Simulation summary

Q: What does r2SCAN+rVV10 give for Ge₂Bi₃SbSe₈ (Pm, monoclinic)?
A: The Bi–neighbour distance averaged over the 6 closest atoms is 2.954 Å and the Sb–neighbour distance averaged over the 6 closest atoms is 2.901 Å.

Q: What does HSE06 give for La₂Pd₃InSn₄ (P4̄m2, tetragonal)?
A: The density of electronic states g(E) within roughly 0.4 eV on either side of the Fermi level is 0.324 states/eV per atom.

Task: estimate the BEEF-vdW result for a (110)-oriented surface of Mn₂CoAl (P4mm, tetragonal) (6.0 Å thin film).
Answer: WF 4.70 eV

Task: estimate the vdW-DF-cx result for a (010)-oriented surface of Pd₂PtGe₂ (Cmc2₁, orthorhombic) (20.4 Å thin film).
Answer: WF 4.49 eV

Task: estimate the LDA result for a (110)-oriented surface of InNiGe (F4̄3m, cubic) (10.4 Å thin film).
Answer: density of electronic states g(E) within roughly 0.2 eV on either side of the Fermi level 0.490 states/eV per atom

Task: estimate the r2SCAN result for Ru₃Co₂Cu (Amm2, orthorhombic).
Answer: density of electronic states g(E) within roughly 0.2 eV on either side of the Fermi level 0.858 states/eV per atom, spin polarization ratio near the Fermi energy 8.56 % and max. atomic spin moment m_s 1.799 Bohr magnetons

Task: estimate the LDA result for a neutral tellurium-on-selenium antisite defect (site 2 of 5) in a sheet of In₅GaTeSe₅ (calculated in a cell of 36 atoms).
Answer: calculated largest E_g near the Fermi energy 1.368 eV and calculated energy separation between the highest filled and lowest empty states 1.368 eV

Q: What does LC-ωPBE give for Ba₂V₃O₉ (P2₁, monoclinic)?
A: The calculated energy separation between the highest filled and lowest empty states is 8.709 eV and the max. atomic spin moment m_s is 0.788 Bohr magnetons.